Q: What does r²SCAN give for Hf on Si's site in zinc-blende GeSi [F-43m] (ordered model, neutral)?
A: The Hf displacement from the ideal lattice site is 0.00 Å.

Task: estimate the B2GP-PLYP-D3(BJ)//ωB97X-D3(BJ) result for the gas-phase DEA pathway of Ru(CO)(NH3) with Ru(CO)⁻ as the ionic fragment and NH3 as the neutral fragment (remark: not checked against measurements; spin-contaminated).
Answer: thermochemical threshold Eth(0 K) 0.21 eV